DFT results

In$_{20}$Bi$_{11}$SbSe$_{48}$ (F222) by HSEsol -> atomic volume 27.7 Å³ per atom
CdBeGe$_{2}$Sb$_{4}$ (I$\bar{4}$) by r2SCAN -> compression modulus 52 GPa
MgAu2Ga (P63/mmc), (20-23) surface by r2SCAN+rVV10 -> surface energy γ 1.20 J/m²
Gd12Ta3PO28 (C2/m) by r2SCAN -> shear modulus G 81 GPa, E-modulus 205 GPa